DFT results

r2SCAN+D3(BJ)-ATM predicts that Zn2SeS [P3m1] (+2% uniaxial strain along [11-20], other dimensions held) has an ε(0) of 9.0.

DFT (PBE) gives cadmium thiogallate (CdGa2S4) an ε(0) of 9.5. Measurements on it find a static permittivity of 12.3 (in the basal plane, 300 K).

DFT (PBEsol) predicts that MgCdTe2 [R3m] (-0.75% biaxial strain in the (0001) plane) (remark: doubtful) has an ε(0) of 9.5.

DFT (PBE) gives Nowotny–Juza LiMgAs (+0.75% uniaxial strain along [001]) an ε(0) of 13.0.

DFT (PBEsol) gives Cu2GaAlO4 [P-3m1] (-1% uniaxial strain along [11-20]) an ε(0) of 10.0.

DFT (PBEsol) gives ScInO3 [R3c] an ε(0) of 16.5.

DFT (PBE) gives rhombohedral barium titanate (+1% uniaxial strain along [0001]) an ε(0) of 28.7. Measurements on unstrained BaTiO3 (trigonal, R3m) find a static permittivity of 500 (173 to 203 K, approximate, below 1e8 Hz).

DFT (r2SCAN) predicts that ZrSiO4 (zirconium silicate) [I41/amd] (-4.5% uniaxial strain along [110], other dimensions held) has an ε(0) of 11.6. When unstrained ZrSiO4 (zircon, I41/amd) is measured, the static permittivity is 12 (293 K).

DFT (PBEsol) gives BaK2S2 [P-3m1] an ε(0) of 10.2.

DFT (PBE) predicts that PbGe2SiO8 [P2] (on the lattice of SnGe2SiO8) (remark: doubtful) has an ε(0) of 17.3.

DFT (PBE) gives MgZnO2 [R3m] (+0.5% biaxial strain in the (0001) plane) an ε(0) of 7.9.

r2SCAN+D3(BJ)-ATM gives K2Sb2Al2O7 [P-3m1] (+3.6% shear strain between [1-100] and [0001]) an ε(0) of 7.0.

DFT (PBEsol) gives ZnTe (zinc telluride) (+2% biaxial strain in the (001) plane) (remark: doubtful) an ε(0) of 11.7. As measured, unstrained ZnTe (zincblende, F-43m) has a static permittivity of 10.3.

DFT (PBE) predicts that SnSiO4 [Cmmm] has an ε(0) of 14.0.

PBE+D3(BJ) gives GeS2 (germanium disulfide) [P42/nmc] (-1.5% biaxial strain in the (001) plane) an ε(0) of 9.3.

DFT (PBEsol) predicts that AgAlS2 (silver aluminum sulfide) [P3m1] has an ε(0) of 19.6.